Computed values

ScZr2Cu in #139 by r2SCAN → minimum Sc–Cu interatomic distance 2.81 Å, minimum Zr–Cu interatomic distance 2.85 Å, minimum Zr–Zr interatomic distance 3.16 Å
C15H18NOP in P21 by r²SCAN+rVV10 → minimum H–N interatomic distance 1.01 Å, minimum C–H interatomic distance 1.08 Å, minimum C–N interatomic distance 1.36 Å, minimum C–O interatomic distance 1.36 Å, minimum C–C interatomic distance 1.38 Å, minimum H–P interatomic distance 1.42 Å
Cs2MnI4 in #11 by r²SCAN+U+rVV10 → minimum Mn–I interatomic distance 2.69 Å, minimum Cs–I interatomic distance 3.78 Å
Mg4Zn3Sb2O12 in C2/c by r2SCAN → minimum Zn–O interatomic distance 1.89 Å, minimum Sb–O interatomic distance 1.96 Å, minimum Mg–O interatomic distance 1.98 Å
VFeNiSi in #216 by r2SCAN → minimum Fe–Si interatomic distance 2.45 Å, minimum V–Ni interatomic distance 2.45 Å
Sr6Bi2SbI3 in C2/m by r²SCAN+rVV10 → minimum Sr–Sb interatomic distance 3.25 Å, minimum Sr–Bi interatomic distance 3.28 Å, minimum Sr–I interatomic distance 3.57 Å
TlCu2AsCl6 in R-3 by r²SCAN+rVV10 → minimum Cu–Cl interatomic distance 2.21 Å, minimum As–Cl interatomic distance 2.52 Å, minimum Tl–Cl interatomic distance 3.11 Å
L21 Ni2TiIn by r2SCAN → minimum Ni–In interatomic distance 2.63 Å, minimum Ni–Ti interatomic distance 2.63 Å
Sr2IrPt3Sb4 in #115 by r2SCAN → minimum Pt–Sb interatomic distance 2.65 Å, minimum Ir–Sb interatomic distance 2.68 Å, minimum Sr–Ir interatomic distance 3.47 Å
MgZrHg2 in #123 by r2SCAN → minimum Mg–Hg interatomic distance 2.96 Å, minimum Zr–Hg interatomic distance 3.06 Å
CaPd2Al in #59 by r2SCAN → minimum Pd–Al interatomic distance 2.54 Å, minimum Ca–Pd interatomic distance 3.09 Å
Ag2BiTe3 in #63 by r²SCAN+rVV10 → minimum Ag–Te interatomic distance 2.92 Å, minimum Bi–Te interatomic distance 3.01 Å
C10H12N4O5S in #1 by r²SCAN+rVV10 → minimum H–O interatomic distance 0.98 Å, minimum H–N interatomic distance 1.01 Å, minimum C–H interatomic distance 1.09 Å, minimum C–O interatomic distance 1.22 Å, minimum C–N interatomic distance 1.33 Å, minimum C–C interatomic distance 1.39 Å
Cs2SnIBrCl2 in I4mm by r²SCAN+rVV10 → minimum Sn–Cl interatomic distance 2.77 Å, minimum Sn–Br interatomic distance 2.90 Å, minimum Sn–I interatomic distance 3.21 Å, minimum Cs–Cl interatomic distance 3.62 Å, minimum Cs–Br interatomic distance 3.71 Å
Co2O(CO3)2 in C2 by r²SCAN+U → minimum C–O interatomic distance 1.26 Å, minimum Co–O interatomic distance 1.72 Å
ScCu2Al3 in #191 by r2SCAN → minimum Cu–Al interatomic distance 2.50 Å, minimum Sc–Cu interatomic distance 3.00 Å
PbNi2F6 in #162 by r²SCAN+U → minimum Ni–F interatomic distance 2.01 Å, minimum Pb–F interatomic distance 2.47 Å
KNaCeSe3 in #11 by r²SCAN+rVV10 → minimum Ce–Se interatomic distance 2.71 Å, minimum Na–Se interatomic distance 2.95 Å, minimum K–Se interatomic distance 3.18 Å
SrPt3Ge2 in #194 by r2SCAN → minimum Pt–Ge interatomic distance 2.49 Å, minimum Pt–Pt interatomic distance 2.80 Å, minimum Sr–Ge interatomic distance 3.33 Å
ZrIr3Si2 in #12 by r2SCAN → minimum Ir–Si interatomic distance 2.27 Å, minimum Zr–Ir interatomic distance 2.92 Å, minimum Zr–Si interatomic distance 2.93 Å
SrBiCoRuO6 in #7 by r²SCAN+U → minimum Ru–O interatomic distance 1.89 Å, minimum Co–O interatomic distance 2.04 Å, minimum Bi–O interatomic distance 2.22 Å, minimum Sr–O interatomic distance 2.46 Å
LaAuInGa2 in Imm2 by r2SCAN → minimum Au–Ga interatomic distance 2.49 Å, minimum Au–In interatomic distance 2.70 Å, minimum La–Ga interatomic distance 3.30 Å
C12H12O3S in #2 by r²SCAN+rVV10 → minimum H–O interatomic distance 1.01 Å, minimum C–H interatomic distance 1.08 Å, minimum C–O interatomic distance 1.23 Å, minimum C–C interatomic distance 1.37 Å, minimum C–S interatomic distance 1.74 Å
AuTeCl in #14 by r²SCAN+rVV10 → minimum Au–Cl interatomic distance 2.39 Å, minimum Au–Te interatomic distance 2.61 Å
Ni6Co3S8 in Imm2 by r2SCAN → minimum Co–S interatomic distance 2.12 Å, minimum Ni–S interatomic distance 2.12 Å
Cs2ThMo3O12 in #58 by r2SCAN → minimum Mo–O interatomic distance 1.71 Å, minimum Th–O interatomic distance 2.32 Å, minimum Cs–O interatomic distance 2.96 Å
TiMoB2 in #38 by r2SCAN → minimum B–B interatomic distance 1.83 Å, minimum Mo–B interatomic distance 2.32 Å, minimum Ti–B interatomic distance 2.33 Å
SrMn7N10 in #7 by r2SCAN → minimum Mn–N interatomic distance 1.72 Å, minimum Sr–N interatomic distance 2.63 Å
BaNiAl9 in #194 by r2SCAN → minimum Ni–Al interatomic distance 2.47 Å, minimum Ba–Al interatomic distance 3.40 Å
FeAsP in #31 by r2SCAN → minimum Fe–P interatomic distance 2.23 Å, minimum Fe–As interatomic distance 2.37 Å
SrPdCu4 in #216 by r2SCAN → minimum Cu–Cu interatomic distance 2.50 Å, minimum Pd–Cu interatomic distance 2.97 Å, minimum Sr–Cu interatomic distance 2.98 Å
RbKUCl6 in #163 by r²SCAN+U → minimum U–Cl interatomic distance 2.64 Å, minimum K–Cl interatomic distance 3.14 Å, minimum Rb–Cl interatomic distance 3.32 Å